| compound | symmetry | case | functional | remark | result |
|---|---|---|---|---|---|
| Na4PdPtH4 | Cmmm, No. 65 | - | DFT-r2SCAN | - | ρ 4.675 g/cm^3; nearest-neighbor distance averaged over all atoms 1.949 Å; a-axis lattice constant 5.038 Å; unit cell dimension b 11.13 Å; lattice parameter c 5.034 Å; average distance from the Na site to its 5 nearest neighbors 2.490 Å |
| VMo2W3 | P4/mmm | - | DFT-HSE06 | - | lowest zone-center optical phonon frequency (negative if imaginary) 91.26 1/cm |
| BaPb2V6O18 | C2, No. 5 | shear strain of +4.5% between the [001] and [010] directions | PET-OMAD-S+D3(BJ) (machine-learned potential) | without LO-TO splitting | ω_max(Γ) 963 1/cm |
| CaNi | P63/mmc | - | HSE03 | - | theoretical E_g 0.00 eV |
| ordered Mg0.5Cd0.5GeP1.5As0.5 | P1, No. 1 | +1.5% axial strain in the [010] direction | DFT-PBEsol | - | E(ε) − E(0) 1.014 meV atom⁻¹; uniaxial tensile stress (negative in compression) 0.972 GPa |
| NiGa2Se4 | P-42m, No. 111 | - | DFT-HSE06 | doubtful: the run may have ended in a false, metastable or unconverged electronic or spin state | lowest zone-center optical phonon frequency (negative if imaginary) -488.8 1/cm |
| Ca3BeN2O | P4/mmm, No. 123 | constrained to the Sr3BeN2O lattice | MACE-MPA-0 (machine-learned potential) | - | lowest zone-center optical phonon frequency (negative if imaginary) -42.48 1/cm |
| In2GaN2As | P3m1 | +1.5% shear strain between [1-100] and [11-20] | DFT-PBEsol | without LO-TO splitting | ω_max(Γ) 582 1/cm |
| TaInS2 | P-6m2, No. 187 | +1.2% axial strain in the [0001] direction | DFT-r2SCAN | - | in-plane ρ_0 × λ (⊥ c) 17.60 10⁻¹⁶ Ω m²; bulk resistivity × MFP, c direction 35.47 10⁻¹⁶ Ω m²; E(ε) − E(0) 1.321 meV atom⁻¹; uniaxial tensile stress (negative in compression) 1.481 GPa |
| Mg2NiAu | Fm-3m, No. 225 | - | EAM (force field) | - | lowest zone-center optical phonon frequency (negative if imaginary) 107.0 1/cm |
| VW | Pm-3m, No. 221 | - | DFT-PBEsol | - | enthalpy of formation -0.09 eV per atom |
| RbYIn2F6 | R3, No. 146 | at 3 GPa | DFT-HSE06 | - | average volume per atom 19.1 Å^3/atom |